Calculated properties

1. Ti$_{6}$Ta$_{3}$Au$_{4}$C$_{6}$ in R3m, (0001) face: r2SCAN surface energy 0.90 J/m2
2. Ti9O2N4 in P-3c1, (11-22) surface: r2SCAN surface energy 2.26 J/m2
3. BaCa$_{7}$N$_{4}$Br$_{4}$ in R3m, (11$\bar{2}$0) face: r2SCAN surface energy 0.58 J/m2
4. AlIr$_{2}$O$_{6}$ in C2/m, (010) face: r2SCAN surface energy 1.63 J/m2
5. LaScGe in Pnma, (112) face: r2SCAN surface energy 1.05 J/m2
6. SrGa2Se4 in Cccm, (011) surface: r2SCAN+rVV10 surface energy 0.37 J/m2
7. Ag$_{2}$SiS$_{3}$ in Cc, (11$\bar{1}$) face: r2SCAN+rVV10 surface energy 0.52 J/m2
8. Sc$_{2}$HgB$_{3}$ in P$\bar{3}$m1, (0001) face: r2SCAN+rVV10 surface energy 0.99 J/m2
9. Zr4Ge3Si5 in Amm2, (001) surface: r2SCAN surface energy 1.43 J/m2
10. Sc$_{6}$O$_{5}$F$_{8}$ in Cm, (010) face: r2SCAN+rVV10 surface energy 0.73 J/m2
11. LiZnSiO$_{3}$(OH) in P2$_{1}$, (001) face: r2SCAN+D4 surface energy 0.47 J/m2
12. BaSn$_{2}$Bi in R$\bar{3}$m, (01$\bar{1}$2) face: r2SCAN+rVV10 surface energy 0.58 J/m2
13. Li$_{3}$BiZn$_{2}$O$_{6}$ in P3$_{1}$12, (2$\bar{1}$$\bar{1}$3) face: r2SCAN+rVV10 (remark: may be polar) surface energy 1.11 J/m2
14. Mg$_{2}$SnSiP$_{4}$ in P1, (111) face: r2SCAN+rVV10 surface energy 0.94 J/m2
15. CuScW2O8 in C2/c, (130) surface: r2SCAN surface energy 0.75 J/m2
16. CuV$_{2}$O$_{6}$ in P$\bar{1}$, (001) face: r2SCAN+U+rVV10 surface energy 0.27 J/m2
17. V2MoO8 in Cmm2, (001) surface: r2SCAN+rVV10 (remark: may be polar) surface energy 0.47 J/m2
18. beta-SiB$_{3}$, (101) face: r2SCAN surface energy 2.21 J/m2
19. Be$_{27}$PoS$_{26}$ in P3m1, (10$\bar{1}$0) face: r2SCAN surface energy 0.90 J/m2
20. TlGa2N3 in Cmc21, (110) surface: r2SCAN surface energy 1.47 J/m2
21. CuCdGaS$_{3}$ in Cm, (010) face: r2SCAN surface energy 0.44 J/m2
22. Cs$_{2}$PtTe$_{2}$ in Immm, (100) face: r2SCAN+rVV10 surface energy 0.45 J/m2
23. NaLa$_{4}$Rh$_{6}$Ga$_{6}$ in Im$\bar{3}$m, (100) face: r2SCAN surface energy 1.26 J/m2
24. IrOsSbTeSeS in Pc, (001) face: r2SCAN (remark: may be polar) surface energy 1.13 J/m2